Q: What does r²SCAN give for Ti₂MoC₃ in Pnma, no. 62?
A: The density of states N(E) averaged over approximately EF ± 0.4 eV is 0.329 states/eV per atom.

Task: estimate the GGA-PBEsol result for a W₂TiSiC₄(11-20) slab in P3m1, no. 156 (6.4 Å thin film) (remark: doubtful: the cells may differ in a second way, such as a distortion that only some of them made, so their differences needn't come from the stated change).
Answer: density of states N(E) averaged over approximately EF ± 0.2 eV 0.351 states/eV per atom

Task: estimate the HSE result for the (110) surface of RuPtNi2 in P4/mmm (9.3 Å film).
Answer: density of states N(E) averaged over approximately EF ± 0.2 eV 0.789 states/eV per atom

Q: What does GGA-PBEsol give for a neutral Zn-site vacancy (V_Zn) (next to 2 Zn) in Sr₃Zn₃Al in P-1, no. 2 (28-atom simulation cell, with respect to the elemental phases)?
A: The defect formation enthalpy ΔHf is 0.7 eV.